Ni4PtZn (space group Cmmm, No. 65) was studied in DFT-r2SCAN, where its minimum Ni–Ni interatomic distance equals 2.44 Å and its nearest-neighbour Pt–Zn distance equals 2.55 Å.
AlMn2Nb (space group Fm-3m, No. 225) was studied in DFT-r2SCAN, where its volume equals 15 Å³ per atom.